{"compound": "YAG (yttrium aluminum garnet)", "space_group": "Ia-3d", "system": "Cu at an interstitial site (Cu_i)", "method": "DD-RSH-CAM", "distance from the Cu atom to its nearest neighbour, O (charge +3) [Å]": 1.84, "distance from the Cu atom to its nearest neighbour, O (charge +2) [Å]": 1.82, "distance from the Cu atom to its nearest neighbour, O (charge +1) [Å]": 1.78, "distance from the Cu atom to its nearest neighbour, O (charge -1) [Å]": 2.01}
{"compound": "free pair of neutral rhodium atoms", "system": "lowest electronic state found, relative to the separate atoms", "method": "scalar-relativistic LDA", "remark": "not checked against measurements", "interaction energy (1.4 Å apart) [eV]": 22.23, "interaction energy (1.5 Å apart) [eV]": 11.09, "interaction energy (1.6 Å apart) [eV]": 4.097, "interaction energy (1.8 Å apart) [eV]": -2.481, "interaction energy (2 Å apart) [eV]": -4.300, "interaction energy (2.2 Å apart) [eV]": -4.704}
{"compound": "silicon dangling bond with two Si neighbors and one O neighbor, near the interface between Si(001) and HfO2", "system": "0.4 Å into the Si from interface 1, the upper (001) face of Si against HfO2, total charge 0, reaction: Si• + HF → Si-F + H", "method": "hybrid DFT (HSE06)", "remark": "one path at one site in one model; the released atom ends up bonded, not free; an end point may not be fully relaxed; not checked against measurements", "energy of the final state relative to the neutral dangling bond alone and HF in the gas [eV]": -0.86, "reaction energy from separated reactants to separated products [eV]": -0.15}
{"compound": "the reaction CH2CHCH2* → CH2CHCH* + H* on Co/Si-terminated CoSi(100)", "method": "optB88-vdW//rev-vdW-DF2", "remark": "the same calculation in rev-vdW-DF2 missed its lab check; the barrier may be too low, as DFT didn't follow the whole path", "activation barrier from the adsorbed reactant [eV]": 1.29}
{"compound": "gaseous RuO3F", "system": "name: fluorotrioxoruthenium", "method": "ωB97M-V//ωB97X-D3(BJ)", "O 2p share of the extra electron's orbital in the relaxed anion [%]": 55, "Ru 4d share of the extra electron's orbital in the relaxed anion [%]": 40, "root-mean-square radius of the extra electron's orbital in the relaxed anion [Å]": 1.5}
{"compound": "gas-phase dissociation SbMe → Sb + CH3", "method": "B2GP-PLYP-D3(BJ)//ωB97X-D3(BJ)", "remark": "not checked against measurements", "bond dissociation energy at 0 K [eV]": 2.02}
{"compound": "an O vacancy near the interface of amorphous Al2O3 on amorphous In3GaZn2O8", "system": "2.2 Å into the amorphous Al2O3 from interface 1", "method": "hybrid DFT (HSE06)", "remark": "one site in one model; one charge is only metastable; a nearby site is lower; a lower state of another sort isn't counted; a lower structure may be missing; this method missed its lab check", "transition level above valence band of amorphous In3GaZn2O8 (+2/+1) [eV]": 3.25, "transition level above valence band of amorphous In3GaZn2O8 (+2/0) [eV]": 2.92}
{"compound": "4H-silicon carbide", "system": "Li at an interstitial site (Li_i), with the pure elements as reservoirs", "method": "r2SCAN with HSE06 band edges", "remark": "a lower state may be missing; not checked against measurements", "formation energy with Fermi level in mid gap [eV]": 1.21, "most stable charge with Fermi level in mid gap [e]": 1}
{"compound": "gaseous OsH2", "system": "name: osmium dihydride", "method": "ωB97M-V without VV10//ωB97X-D3(BJ)", "dipole moment [D]": 1.92}
{"compound": "non-crystalline Al2O3 with 7.2 F atoms per square nanometre", "system": "reaction Al* + 3 F* + HCOOH(g) → Al vacancy + AlF2(HCOO)(g) + HF(g) at a top Al atom (originally bonded to 2 O and 2 F), 1.11 nm² cell", "method": "r2SCAN+rVV10", "remark": "this method missed its lab check on which materials etch; one patch of a glass that a learned potential made; the surface is metastable, as it has a lower form", "overall reaction energy per atom removed [eV]": 2.97}
{"compound": "Ca2Pd2Cd", "space_group": "Immm", "system": "r2SCAN structure, axes a < b < c", "method": "LAK + Boltzmann transport with a constant mean free path", "remark": "the same calculation in r2SCAN missed its lab check", "apparent carrier density from the size of the mean Hall coefficient at 295 K [×10²² cm⁻³]": 18.0, "Hall mobility at 295 K per nm of mean free path [cm²/(V s)]": 0.245}
{"compound": "Si dangling bond (backed by two C and one N) with added H near the interface of nitrided SiO2 on 4H-SiC(11-20)", "system": "0.7 Å into the 4H-SiC from interface 1", "method": "DFT (r2SCAN)", "remark": "one site in one model; shallow levels aren't counted; a lower structure may be missing", "stable charge across the gap of 4H-SiC [e]": 0.00}
{"compound": "β-Ga2O3", "space_group": "C2/m", "system": "C on O's site next to interstitial H, charge 0, spin 1/2, on the O site with 3 Ga at a mean 1.91 Å, about Cs symmetry, nucleus: O with 3 Ga at 1.83 to 1.97 Å, 3.03 Å from the atom with the most spin, mean of 2 alike", "method": "hybrid DFT (HSE06)", "remark": "this charge is never the stable one", "net p spin on the atom (in its PAW sphere) [electrons]": 0.036}
{"compound": "oxygen vacancy (V_O) close to the interface between amorphous Al2O3 and amorphous SiO2", "system": "5.2 Å into the amorphous Al2O3 from interface 1, at a site bonded to 4 Al", "method": "TASK", "remark": "one site in one model; shallow levels aren't counted; a nearby site is lower; a lower state of another sort isn't counted; includes a wider rearrangement of the stack; a lower structure may be missing", "stable charge with the Fermi level at the VBM of amorphous Al2O3 [e]": 2, "stable charge with the Fermi level at the CBM of amorphous Al2O3 [e]": -2}
{"compound": "amorphous Ni50Zr50", "system": "without spin, neighbours within 0.45 Å of the summed covalent radii", "method": "DFT (r2SCAN)", "remark": "a learned potential made the glass", "mean number of Ni neighbours of Ni": 2.97, "mean number of Zr neighbours of Ni": 7.09, "mean number of Ni neighbours of Zr": 7.09, "mean number of Zr neighbours of Zr": 8.08}
{"compound": "diamond cubic Si", "space_group": "Fd-3m", "system": "B on Si's site next to Zn on Si's site, in its lowest form at each charge", "method": "hybrid DFT (HSE06)", "remark": "the spin is unsure", "lowest principal value of the elastic dipole (positive if it expands the crystal) (charge 0) [eV]": -7.1, "middle principal value of the elastic dipole (positive if it expands the crystal) (charge 0) [eV]": -5.7, "highest principal value of the elastic dipole (positive if it expands the crystal) (charge 0) [eV]": -0.5}
{"compound": "SiOCH, modeled as methylated amorphous SiO2 with 2.8 Si-CH3 and 1.4 OH per nm²", "system": "H2 adsorbed on a full inhibitor layer of CF3COOH (bound by CF3COOH + OH* → C2O2F3* + H2O; 0.7 per nm²), 1.45 nm² cell", "method": "HSE06-D3(BJ)//r2SCAN+rVV10", "remark": "r2SCAN+rVV10 missed its lab check on layers' densities and losses; one patch of a glass that a learned potential made; the slab may have a lower form", "molecular adsorption energy (negative if bound) [eV]": -0.11}
{"compound": "the fcc Ir(111) / 12.1 F atoms per nm² / fcc Ir(111) junction", "system": "listed from the bottom up, close-packed rows parallel, the two leads twinned", "method": "PBEsol + Landauer transport", "remark": "the same calculation in r2SCAN missed its lab check on sharp joins of pure metals; an idealized interface", "specific resistance [fΩ m²]": 1.03, "mean electron reflection probability [%]": 66.2, "Landauer conductance per area [×10¹⁵ S/m²]": 0.6405}
{"compound": "SiBr4* on Si-terminated Mo5Si3(110)", "method": "detailed balance with unit sticking on r2SCAN+rVV10//rev-vdW-DF2", "remark": "the same calculation in rev-vdW-DF2 missed its lab check on binding energies", "log10 of the desorption rate constant in s⁻¹ (200 °C)": 11.5, "log10 of the desorption rate constant in s⁻¹ (300 °C)": 12.3, "log10 of the desorption rate constant in s⁻¹ (400 °C)": 12.8}
{"compound": "elementary step *SiHCl3 → *SiHCl2 + *Cl on the Si/Ti-terminated (131) facet of TiSi2 (C54 structure, a < b < c)", "method": "r2SCAN+rVV10//rev-vdW-DF2", "remark": "the same calculation in rev-vdW-DF2 missed its lab check", "activation barrier from the adsorbed reactant [eV]": 0.22, "energy of the transition state relative to the gas-phase reactant [eV]": -0.78}
{"compound": "gas-phase dissociative electron attachment e⁻ + OSiMe3 → SiMe3 + O⁻", "system": "parent molecule: trimethylsiloxyl radical", "method": "r2SCAN-D4//ωB97X-D3(BJ)", "remark": "not checked against measurements", "thermochemical threshold energy at 0 K [eV]": 3.51}
{"compound": "non-crystalline HfO2 with 6.7 surface OH groups per square nanometer", "system": "reaction [C2H3O2]* + Hf(MeCp)2Me2 → Me* + [C2H3O2]Hf(MeCp)2Me* (Hf(MeCp)2Me2 = dimethylbis(methylcyclopentadienyl)hafnium) at a full inhibitor layer of acetic acid (bound by AcOH + OH* → C2H3O2* + H2O; 6.7 per nm²), 1.19 nm² cell, gas at 10 Pa", "method": "transition-state theory on ωB97M-V//r2SCAN+rVV10", "remark": "not checked against measurements; from a constrained structure, not a true saddle; one patch of a glass that a learned potential made; other bonds change too; with estimated vibrations", "log10 of the reverse rate constant in s⁻¹ (250 °C)": 10.1}
{"compound": "SiH3SiH2* → SiH3* + SiH2* step on ruthenium/silicon-terminated CsCl-type RuSi(110)", "method": "optB88-vdW//rev-vdW-DF2", "remark": "not checked against measurements; a bond is so stretched that an adsorbate may be little more than its pieces", "reaction energy (each species adsorbed separately) [eV]": 0.20}
{"compound": "HF attack on Si(OH)3-CH2SiH3 (a cluster representing SiC or SiCO) in water leading to Si–C cleavage", "system": "1 further explicit water, etchant at 1 mol/L, dissociative path", "method": "ωB97M-V/C-PCM//B3LYP-D4", "remark": "this method missed its lab check", "Gibbs energy of the reactant complex relative to the separated reactants (25 °C) [kJ/mol]": 21.8, "Gibbs energy of the first transition state relative to the separated reactants (Si-C breaks and 2 H transfers, 25 °C) [kJ/mol]": 167.0, "Gibbs energy of the intermediate relative to the separated reactants (with the bond broken and nothing in its place, 25 °C) [kJ/mol]": 127.1, "Gibbs energy of the second transition state relative to the separated reactants (Si-F forms and 2 H transfers, 25 °C) [kJ/mol]": 153.5, "Gibbs energy of the product complex relative to the separated reactants (25 °C) [kJ/mol]": -80.4}
{"compound": "an O vacancy in amorphous InGaZnO4", "system": "168-atom sample no. 2, Fermi level at the conduction band minimum, against ½O2", "method": "HISS", "remark": "a learned potential made the glass; not checked against measurements", "formation energy at the most stable site (charge +2) [eV]": 3.37, "formation energy at the most stable site (charge 0) [eV]": 3.19}
{"compound": "gaseous AlH2Ph⁻", "system": "doublet, anion of: dihydrido(phenyl)aluminium", "method": "ωB97X-D3(BJ)", "Al-H distance (center to ligand) [Å]": 1.632, "Al-C distance (center to ligand) [Å]": 2.008, "C-Al-H angle [degrees]": 110, "H-Al-H angle [degrees]": 114}
{"compound": "bare W(110)", "system": "reaction Hf(NMe2)4 → C8H23HfN4* + H* (by C-H scission; Hf(NMe2)4 = tetrakis(dimethylamido)hafnium) at a full inhibitor layer of methanesulfonic acid (bound by MeSO3H → CH3SO3* + ½ H2; 6.1 per nm²), less one molecule per cell,, 1.48 nm² cell, gas at 10 Pa", "method": "transition-state theory on optB88-vdW//r2SCAN+rVV10", "remark": "not checked against measurements; a lower path may exist; an unconfirmed saddle; the inhibitors move aside, over an unknown barrier; with estimated vibrations", "log10 of the reaction probability per collision (250 °C)": -16.9}
{"compound": "one Sn atom on free-standing monolayer 1H-MoS2 with two S vacancies, one in each face and as close as they can be", "system": "where it lands", "method": "r2SCAN+rVV10", "Bader charge of Sn [e]": 0.51, "Hirshfeld moment of Sn [μB]": 0.28, "net spin moment [μB]": 2, "shortest Sn-Mo distance [Å]": 2.96}
{"compound": "face-centered cubic thallium metal", "system": "r2SCAN structure", "method": "LAK + Boltzmann transport with a constant mean free path", "remark": "not checked against measurements; the lattice has imaginary phonons at 295 K in one or more functionals", "transverse orbital magnetoresistance Δρ/ρ (averaged over three axes, with field times mean free path at 100 T nm) [%]": 0.50, "transverse orbital magnetoresistance Δρ/ρ (averaged over three axes, with field times mean free path at 1000 T nm) [%]": 17, "longitudinal orbital magnetoresistance Δρ/ρ (averaged over three axes, with field times mean free path at 100 T nm) [%]": 0.35, "longitudinal orbital magnetoresistance Δρ/ρ (averaged over three axes, with field times mean free path at 1000 T nm) [%]": 8.7}
{"compound": "clean Mo(110)", "system": "reaction Si(nBu)(OH)3 → C4H11O3Si* + H* (by O-H scission; Si(nBu)(OH)3 = butyltrihydroxysilane), 1.12 nm² cell, gas at 10 Pa", "method": "transition-state theory on rev-vdW-DF2//r2SCAN+rVV10", "remark": "this method missed its lab check on sticking probabilities; with estimated vibrations", "Arrhenius activation energy of the reaction from the adsorbed state (250 °C) [eV]": 0.30, "log10 of the rate constant of the reaction from the adsorbed state in s⁻¹ (250 °C)": 11.2, "log10 of the reverse rate constant in s⁻¹ (250 °C)": -3.7, "log10 of the reaction probability per collision (250 °C)": 0.0}
{"compound": "amorphous Ga-Zn oxide (Ga:Zn = 1:2)", "system": "O atom (bonded to 2 Ga and 1 Zn; to 2 Ga without the defect; 3.43 Å from the defect) at an O vacancy holding two H (charge 0; as two H on metals; the missing O was bonded to 2 Ga and 1 Zn; nearest metals Ga at 1.8 Å, Zn at 2.0 Å, Zn at 2.5 Å, Zn at 2.6 Å and Zn at 3.5 Å)", "method": "DFT (r2SCAN)", "remark": "such values missed their lab check; a learned potential made the glass; includes a lasting rearrangement of the glass", "quadrupole coupling C_Q of ¹⁷O [MHz]": 5.03, "field-gradient asymmetry η": 0.47}
{"compound": "hydroxylated monoclinic ZrO2(-111), with 4.5 bridging OH per nm²", "system": "reaction Ru(dmbd)(CO)3 → RuC9H10O3* (in which its C bonds to the surface's O; Ru(dmbd)(CO)3 = tricarbonyl(2,3-dimethylbutadiene)ruthenium), 1.33 nm² cell", "method": "r2SCAN+rVV10", "Bader charge of the reacting C atom at the transition state [e]": 0.96}